{"formula": "orthorhombic Mg2CuN", "sg": "Cmcm, #63", "xc": "r2SCAN", "imaginary dielectric function ε2 (interband only) at 0.5 eV": 15, "imaginary dielectric function ε2 (interband only) at 0.75 eV": 14, "imaginary dielectric function ε2 (interband only) at 1 eV": 19, "imaginary dielectric function ε2 (interband only) at 1.25 eV": 18, "imaginary dielectric function ε2 (interband only) at 1.5 eV": 9.4, "imaginary dielectric function ε2 (interband only) at 2 eV": 9.2}
{"formula": "Ca4ZnGa", "sg": "P4/mmm", "xc": "r2SCAN", "imaginary dielectric function ε2 (interband only) at 3 eV": 3.0, "imaginary dielectric function ε2 (interband only) at 5 eV": 3.6}
{"formula": "orthorhombic RhUS3", "sg": "Pnma, #62", "xc": "r2SCAN", "imaginary dielectric function ε2 (interband only) at 3 eV": 9.6, "imaginary dielectric function ε2 (interband only) at 5 eV": 7.7}
{"formula": "cubic Y6Mg23", "sg": "Fm-3m, #225", "xc": "r2SCAN", "imaginary dielectric function ε2 (interband only) at 0.5 eV": 108, "imaginary dielectric function ε2 (interband only) at 0.75 eV": 90, "imaginary dielectric function ε2 (interband only) at 1 eV": 58, "imaginary dielectric function ε2 (interband only) at 1.25 eV": 40, "imaginary dielectric function ε2 (interband only) at 1.5 eV": 27, "imaginary dielectric function ε2 (interband only) at 2 eV": 21}